Within r2SCAN ΔSCF on r2SCAN+rVV10 geometries, a surface Hf atom (bonded to 6 O, and to F of the adsorbate; 1.6 Å below the adsorbate-free surface's top heavy atom; one of 2 alike) beside intact adsorbed ClF3 on hydroxylated monoclinic HfO2(-111), with 2.3 terminal OH and 2.3 bridging OH per nm² (coverage 0.76 per nm²) (remark: its lab check passed, but had no case like this; partly dissociated, with a bond stretched by over 18%; its calibration, in a metal, may not carry over; at best metastable, as a reacted form is lower; less sure for a transition metal in a compound) is found to have a Hf 4f7/2 core-electron binding energy (CEBE) from the adsorbate-free substrate's vacuum level on a scale anchored to one measured line of 21.56 eV.